{"formula": "CuPt-ordered GaInSb₂", "xc": "GGA-PBE", "cell length a [Å]": 4.546, "unit-cell edge length c [Å]": 22.31, "theoretical density [g cm⁻³]": 5.341, "mean nearest-neighbour (NN) spacing [Å]": 2.741, "mean separation ⟨d⟩ between gallium and its 4 closest neighbors [Å]": 2.739}
{"formula": "MoN", "sg": "No. 194", "xc": "GGA-PBEsol", "cell length a [Å]": 2.833, "unit-cell edge length c [Å]": 11.31, "theoretical density [g cm⁻³]": 9.291, "mean nearest-neighbour (NN) spacing [Å]": 2.147, "mean separation ⟨d⟩ between molybdenum and its 6 closest neighbors [Å]": 2.162, "expt.": "MoN (hexagonal): density = 9.18 g/cm³ (theoretical (full) density)"}
{"formula": "InSe", "case": "sheet, two layers, parallel, Se over Se", "xc": "PBE+D3(BJ)", "cell length a [Å]": 4.018, "mean nearest-neighbour (NN) spacing [Å]": 2.659, "height difference Δz between the highest and lowest atoms [Å]": 14.48, "centre-to-centre interlayer spacing [Å]": 9.093}
{"formula": "Al₂SeS", "case": "sheet", "xc": "PBE+D3(BJ)", "cell length a [Å]": 3.640, "mean nearest-neighbour (NN) spacing [Å]": 2.386, "height difference Δz between the highest and lowest atoms [Å]": 4.826}
{"formula": "WO₂", "case": "sheet", "xc": "rev-vdW-DF2", "cell length a [Å]": 2.830, "mean nearest-neighbour (NN) spacing [Å]": 2.051, "height difference Δz between the highest and lowest atoms [Å]": 2.478}
{"formula": "TiSeTe", "case": "sheet", "xc": "PBE+D3(BJ)", "cell length a [Å]": 3.578, "mean nearest-neighbour (NN) spacing [Å]": 2.611, "height difference Δz between the highest and lowest atoms [Å]": 3.318}
{"formula": "BiSbSe₂Te", "case": "sheet, two layers, parallel, Se over Se", "xc": "r²SCAN+D3(BJ)", "cell length a [Å]": 4.153, "mean nearest-neighbour (NN) spacing [Å]": 2.896, "height difference Δz between the highest and lowest atoms [Å]": 18.10, "centre-to-centre interlayer spacing [Å]": 10.88}
{"formula": "Bi2S3", "case": "sheet, two layers, parallel, S over a deeper S", "xc": "PBE+D3(BJ)", "cell length a [Å]": 4.001, "mean nearest-neighbour (NN) spacing [Å]": 2.776, "height difference Δz between the highest and lowest atoms [Å]": 15.81, "centre-to-centre interlayer spacing [Å]": 9.180}
{"formula": "Zn2PBr", "case": "sheet, two layers, turned 180°, Br over P", "xc": "PBE+D3(BJ)", "cell length a [Å]": 3.976, "mean nearest-neighbour (NN) spacing [Å]": 2.364, "height difference Δz between the highest and lowest atoms [Å]": 10.86, "centre-to-centre interlayer spacing [Å]": 7.228}
{"formula": "SnTe₂", "case": "sheet, two layers, parallel, Te over Te", "xc": "PBE+D3(BJ)", "cell length a [Å]": 4.054, "mean nearest-neighbour (NN) spacing [Å]": 2.954, "height difference Δz between the highest and lowest atoms [Å]": 10.95, "centre-to-centre interlayer spacing [Å]": 7.350}
{"formula": "NaLiTe2", "sg": "P3m1", "xc": "GGA-PBEsol", "cell length a [Å]": 4.757, "unit-cell edge length c [Å]": 11.40, "theoretical density [g cm⁻³]": 4.238, "mean nearest-neighbour (NN) spacing [Å]": 2.953, "mean separation ⟨d⟩ between tellurium and its 7 closest neighbors [Å]": 3.060}
{"formula": "ScYO₃", "sg": "No. 194", "xc": "GGA-PBE", "cell length a [Å]": 3.579, "unit-cell edge length c [Å]": 12.38, "theoretical density [g cm⁻³]": 4.399, "mean nearest-neighbour (NN) spacing [Å]": 2.116, "mean separation ⟨d⟩ between yttrium and its 6 closest neighbors [Å]": 2.305, "expt.": "ScYO3 (perovskite, Pnma): density = 4.931 g/cm³ (from unit-cell volume)"}
{"formula": "CdSiSeTe₂", "case": "sheet, two layers, turned 180°, Te over Si", "xc": "rev-vdW-DF2", "cell length a [Å]": 3.820, "mean nearest-neighbour (NN) spacing [Å]": 2.780, "height difference Δz between the highest and lowest atoms [Å]": 17.22, "centre-to-centre interlayer spacing [Å]": 10.33}
{"formula": "GaS", "case": "sheet, two layers, parallel, S over S", "xc": "PBE+D3(BJ)", "cell length a [Å]": 3.603, "mean nearest-neighbour (NN) spacing [Å]": 2.356, "height difference Δz between the highest and lowest atoms [Å]": 13.02, "centre-to-centre interlayer spacing [Å]": 8.350}
{"formula": "BiSbTe₃", "case": "sheet, two layers, parallel, Te over Te", "xc": "PBE+D3(BJ)", "cell length a [Å]": 4.287, "mean nearest-neighbour (NN) spacing [Å]": 3.051, "height difference Δz between the highest and lowest atoms [Å]": 18.73, "centre-to-centre interlayer spacing [Å]": 11.23}
{"formula": "PtS₂", "case": "sheet, two layers, turned 180°, S over S", "xc": "PBE+D3(BJ)", "cell length a [Å]": 3.536, "mean nearest-neighbour (NN) spacing [Å]": 2.389, "height difference Δz between the highest and lowest atoms [Å]": 8.490, "centre-to-centre interlayer spacing [Å]": 6.008}
{"formula": "CuI", "case": "sheet, two layers, turned 180°, I over I", "xc": "PBE+D3(BJ)", "cell length a [Å]": 4.078, "mean nearest-neighbour (NN) spacing [Å]": 2.592, "height difference Δz between the highest and lowest atoms [Å]": 11.57, "centre-to-centre interlayer spacing [Å]": 7.712}
{"formula": "GaInS₂", "case": "sheet, two layers, parallel, S over a hollow", "xc": "PBE+D3(BJ)", "cell length a [Å]": 3.723, "mean nearest-neighbour (NN) spacing [Å]": 2.443, "height difference Δz between the highest and lowest atoms [Å]": 12.84, "centre-to-centre interlayer spacing [Å]": 7.894}
{"formula": "Zr₂LaCsO₆", "sg": "No. 38", "xc": "GGA-PBE", "cell length a [Å]": 8.403, "b lattice parameter [Å]": 5.941, "unit-cell edge length c [Å]": 5.999, "theoretical density [g cm⁻³]": 6.102, "mean nearest-neighbour (NN) spacing [Å]": 2.213, "mean separation ⟨d⟩ between zirconium and its 6 closest neighbors [Å]": 2.125}
{"formula": "CoMoTa₂", "sg": "No. 225", "xc": "GGA-PBE", "cell length a [Å]": 6.312, "theoretical density [g cm⁻³]": 13.65, "mean nearest-neighbour (NN) spacing [Å]": 2.733, "mean separation ⟨d⟩ between molybdenum and its 8 closest neighbors [Å]": 2.733}
{"formula": "TiS₂", "case": "sheet, two layers, turned 180°, S over S", "xc": "PBE+D3(BJ)", "cell length a [Å]": 3.366, "mean nearest-neighbour (NN) spacing [Å]": 2.413, "height difference Δz between the highest and lowest atoms [Å]": 8.997, "centre-to-centre interlayer spacing [Å]": 6.127}
{"formula": "Al₂TeSe", "case": "sheet, two layers, turned 180°, Se over a hollow", "xc": "PBE+D3(BJ)", "cell length a [Å]": 3.903, "mean nearest-neighbour (NN) spacing [Å]": 2.550, "height difference Δz between the highest and lowest atoms [Å]": 13.34, "centre-to-centre interlayer spacing [Å]": 8.321}
{"formula": "NbKO₃", "sg": "No. 38", "xc": "GGA-PBE", "cell length a [Å]": 3.983, "b lattice parameter [Å]": 5.789, "unit-cell edge length c [Å]": 5.824, "theoretical density [g cm⁻³]": 4.451, "mean nearest-neighbour (NN) spacing [Å]": 2.076, "mean separation ⟨d⟩ between niobium and its 6 closest neighbors [Å]": 2.041, "expt.": "a = 4.007 Å (perovskite, on the paper's own axes), density = 4.621 g/cm³ (orthorhombic, single crystal)"}
{"formula": "Sb2SeTe2", "case": "sheet, two layers, turned 180°, Te over Sb", "xc": "PBE+D3(BJ)", "cell length a [Å]": 4.164, "mean nearest-neighbour (NN) spacing [Å]": 2.949, "height difference Δz between the highest and lowest atoms [Å]": 17.28, "centre-to-centre interlayer spacing [Å]": 9.997}